DFT results

## Y3TiO6 in R3
PBEsol results
bulk modulus: 155 GPa

## Ag5Cu in P4/mmm
PBEsol results
elastic constant C33: 137.2 GPa
elastic constant C44: 49.84 GPa
Poisson's ratio (Hill average): 0.389
longitudinal speed of sound in a polycrystal: 3.942 km/s
transverse speed of sound in a polycrystal: 1.683 km/s
elastic Debye temperature: 225.8 K

## TiNi4 in I4/m, (1 1 0) face, 15.9 Å thick
HSE12s results
calculated band gap: 0.00 eV

## SrNi3Al2 in P6/mmm, indium-on-aluminum substitution, 1 out of 12
r2SCAN results
lattice constant a: 5.422 Å
lattice constant c: 3.769 Å
mean distance from the doped site to its 6 nearest neighbours: 2.550 Å
change in volume per atom: 1.531 %

## SrPd2SnP in Fmm2
PBEsol results
volume: 20.1 Å³/atom

## Cd3SSe2 in Cc
HSE06 results
calculated band gap: 1.69 eV

## Ag6InAu in Pmm2
HSE06 results
remark: doubtful: it includes the strain energy of another functional's geometry
energy of mixing from Ag3In and Ag3Au in the Pmmn structure: -2.013 meV/atom

## In2Ga2PSb3 in P3m1, (11-20) face, 10.8 Å thick
PBEsol results
ionization potential: 4.74 eV

## Cr2B in I4/mcm, (101) surface, 6.5 Å film
MVS results
density of states within about 0.2 eV of the Fermi level: 0.914 states/eV per atom

## Hf3S2SeTe3 in Cm, neutral Te vacancy (site 3 of 3), 27-atom cell, from the pure elements
PET-OMAD-S (machine-learned potential) results
remark: doubtful: it includes the strain energy of another functional's geometry
formation energy: 2.56 eV

## Ca5MnSe6 in C2/m, neutral calcium monovacancy (site 1 of 3), 36-atom supercell
r2SCAN results
net spin moment of the cell: 13 μB
largest spin moment on one atom: 4.458 μB

## Sc2SiO5 in I41/amd
MGGAC results
hole mass (harmonic mean over directions): 1.769 m_e

## MgHg3S3Se in R3m, neutral magnesium monovacancy, 32-atom supercell
r2SCAN results
mean outward shift of the defect site's first shell of neighbours: -0.019 Å
largest shift of a host atom: 0.199 Å

## RhNbO4 in P2/c, (0 1 0) face, 11.4 Å thick
r2SCAN results
electron affinity: 5.73 eV

## ZrRuIrAl in F-43m, (110) surface, 6.6 Å film
PBEsol results
work function: 4.42 eV

## ScAgSn in P-6m2, (11-20) face, 4.7 Å thick
PBEsol results
surface energy: 1.15 J/m2